Calculated properties

hexagonal Co1 Ru2 Sc3 Sn3 (space group P$\bar{6}$2m, No. 189) was studied in r2SCAN, where its modulus of the Co atomic spin moment with SO coupling equals 0.97 μ_B and its net spin magnetic moment including spin–orbit interaction equals 1.12 μB per formula unit.
Within r2SCAN+rVV10, trigonal Ba3 S9 U2 V1 (space group P$\bar{3}$m1, No. 164) is found to have a modulus of the U atomic spin moment with SO coupling of 1.17 μ_B and a modulus of the V atomic spin moment with SO coupling of 1.96 μ_B.
orthorhombic Ni4 Pd1 Pt1 (space group Pmmm, No. 47) was studied in r2SCAN, where its modulus of the Ni atomic spin moment with SO coupling equals 0.88 μ_B, its modulus of the Pd atomic spin moment with SO coupling equals 0.29 μ_B, its modulus of the Pt atomic spin moment with SO coupling equals 0.36 μ_B and its net spin magnetic moment including spin–orbit interaction equals 3.85 μB per formula unit.
Within r2SCAN, Sr2LuReO6 (space group P21/c) is found to have a modulus of the Re atomic spin moment with SO coupling of 0.84 μ_B.
orthorhombic Cd1 Mg1 O8 Pu2 (space group Cmmm, No. 65) was studied in r2SCAN+U, where its modulus of the Pu atomic spin moment with SO coupling equals 1.81 μ_B.
Within r2SCAN, monoclinic Co3 Ir7 (space group C2/m, No. 12) is found to have a modulus of the Co atomic spin moment with SO coupling of 1.92 μ_B.
tetragonal Al1 Ir3 V2 (space group P4/mmm, No. 123) was studied in r2SCAN, where its modulus of the V atomic spin moment with SO coupling equals 0.73 μ_B.
monoclinic Ba2 Ir1 O6 Rb2 (space group C2/m, No. 12) was studied in r2SCAN, where its modulus of the Ir atomic spin moment with SO coupling equals 1.12 μ_B and its modulus of the O atomic spin moment with SO coupling equals 0.17 μ_B.
Within r2SCAN, Hf2MnFe (space group Fm-3m) is found to have a modulus of the Hf atomic spin moment with SO coupling of 0.46 μ_B, a modulus of the Mn atomic spin moment with SO coupling of 3.35 μ_B, a modulus of the Fe atomic spin moment with SO coupling of 2.23 μ_B and a net spin magnetic moment including spin–orbit interaction of 3.72 μB per formula unit.
cubic Al2 Cr1 Ir1 (space group Fm$\bar{3}$m, No. 225) was studied in r2SCAN, where its modulus of the Cr atomic spin moment with SO coupling equals 3.09 μ_B and its net spin magnetic moment including spin–orbit interaction equals 3.25 μB per formula unit.
Within r2SCAN, trigonal As1 Ir1 K1 O6 (space group P312, No. 149) is found to have a modulus of the Ir atomic spin moment with SO coupling of 0.93 μ_B and a modulus of the O atomic spin moment with SO coupling of 0.16 μ_B.
rhombohedral Na7 Se6 U1 (space group R3, No. 146) was studied in r2SCAN+rVV10, where its modulus of the U atomic spin moment with SO coupling equals 1.21 μ_B.
orthorhombic Fe1 Pt3 V12 (space group Pmmm, No. 47) was studied in r2SCAN, where its modulus of the Fe atomic spin moment with SO coupling equals 1.93 μ_B.
GaHfMoO6 (space group P42nm) was studied in r2SCAN+U, where its modulus of the Mo atomic spin moment with SO coupling equals 0.55 μ_B.
Within r2SCAN, rhombohedral K2 O6 Pu1 Si2 (space group R$\bar{3}$m, No. 166) is found to have a modulus of the Pu atomic spin moment with SO coupling of 3.39 μ_B.
tetragonal Al2 Co1 Fe1 Hf2 Rh2 (space group P$\bar{4}$m2, No. 115) was studied in r2SCAN, where its modulus of the Co atomic spin moment with SO coupling equals 1.34 μ_B.